DFT results

At the DFT-PBEsol level, Ca4MgCdP2As2 (Cm) shows a V/N of 23.9 Å³/atom. At the PET-OMat-S (machine-learned potential) level, Co2CuSi2 (R3m) (remark: without LO-TO splitting) shows a highest-frequency Γ mode without LO–TO splitting of 369 cm^-1.